An O atom (bonded to 2 In and 1 Ga; 3.30 Å from the defect) at an O vacancy holding one H (charge -1; as H on metal; the missing O was bonded to 2 Ga and 1 Zn; nearest metals In at 2.0 Å, In at 2.1 Å, In at 2.4 Å, Ga at 2.8 Å and Ga at 3.5 Å) in amorphous InGaZnO$_{4}$ was studied in r2SCAN (remark: such values missed their lab check; a learned potential made the glass; it may ionize in a larger cell; metals trap two of the electrons, and in HSE06 such forms are almost never as stable as charge +1), where its quadrupole coupling C_Q of ¹⁷O equals 5.30 MHz and its field-gradient asymmetry η equals 0.37.